Calculated properties

- Fe3VZr2 (space group P63/mmc, #194), Cr dopant on a vanadium site, 1 out of 6: PBEsol a 5.004 Å, unit cell dimension c 7.757 Å, average of the 6 shortest interatomic distances from the doping site 2.417 Å, per-atom volume change ΔV/V0 -0.367 %
- Ti2MoPt (space group P4/mmm): r²SCAN a 3.173 Å, unit cell dimension c 6.193 Å, density 10.30 g/cc, ⟨dNN⟩ 2.712 Å, average distance d_avg from Ti to the 14 nearest atoms 2.907 Å
- Ba2ZnAl (space group R3m): r²SCAN a 4.551 Å, unit cell dimension c 27.54 Å
- InCuLu (space group P31m, #157): r²SCAN a 7.395 Å, unit cell dimension c 3.764 Å
- InCd6CuO8 (space group P-42m, #111): r²SCAN a 5.172 Å, unit cell dimension c 9.299 Å
- AlTl8 (space group C2/m, #12): PBEsol a 11.85 Å, unit cell dimension b 11.54 Å, unit cell dimension c 3.817 Å, density 11.16 g/cc, ⟨dNN⟩ 3.228 Å, average distance d_avg from Al to the 8 nearest atoms 3.189 Å
- CoPdO2 delafossite, Pt dopant on a Pd site, doped with 14.3% platinum: r²SCAN a 2.825 Å, unit cell dimension c 17.76 Å, average of the 2 shortest interatomic distances from the doping site 1.992 Å, per-atom volume change ΔV/V0 0.041 %
- Y4SnTe4 (space group C2/m): r²SCAN a 14.63 Å, unit cell dimension b 4.380 Å, unit cell dimension c 10.76 Å, density 5.477 g/cc, ⟨dNN⟩ 3.080 Å, conventional unit-cell parameter β 120.1 deg
- Cu4NaS4 (space group P-3m1, #164), Cl dopant on a S site (next to 3 Cu and 1 S), doped with 6.25% chlorine: r²SCAN a 3.795 Å, unit cell dimension c 12.22 Å, average of the 4 shortest interatomic distances from the doping site 2.540 Å, per-atom volume change ΔV/V0 1.421 %
- Cu2GdO4 (space group I41/a, #88), Br dopant on an O site, 1 out of 16: PBEsol a 5.792 Å, unit cell dimension c 9.731 Å, average of the 2 shortest interatomic distances from the doping site 2.276 Å, per-atom volume change ΔV/V0 6.345 %
- Pt7Ti (space group C2/m, #12), Ta dopant on a Ti site, 1 out of 4: r²SCAN a 5.561 Å, unit cell dimension b 5.560 Å, unit cell dimension c 8.371 Å, average of the 12 shortest interatomic distances from the doping site 2.756 Å, per-atom volume change ΔV/V0 0.521 %
- AlGa3N3P (space group R3m, #160), As dopant on a N site, 1 out of 12: r²SCAN a 6.757 Å, unit cell dimension c 8.334 Å, average of the 4 shortest interatomic distances from the doping site 2.367 Å, per-atom volume change ΔV/V0 4.460 %
- Nb5Se4 (space group I4/m), S substituting for Se, 1 in 12: r²SCAN a 9.914 Å, unit cell dimension c 3.445 Å, average of the 6 shortest interatomic distances from the doping site 2.590 Å, per-atom volume change ΔV/V0 -0.734 %
- Ti4Pt4Ge3Si (space group R3m), Cu substituting for Pt (site 4 of 4), 1 in 12: r²SCAN a 4.180 Å, unit cell dimension c 40.98 Å, average of the 8 shortest interatomic distances from the doping site 2.511 Å, per-atom volume change ΔV/V0 -0.737 %
- SnAg2AsSe4 (space group P1, #1): r²SCAN a 4.142 Å, unit cell dimension b 6.867 Å, unit cell dimension c 6.966 Å
- AlGa4N2P3, thin film exposing the (11-20) face, ~7 Å thick, indexed on the ordered crystal's axes: PBEsol a 6.214 Å, unit cell dimension b 14.90 Å, ⟨dNN⟩ 2.059 Å, thickness t measured between outermost atomic centres 6.389 Å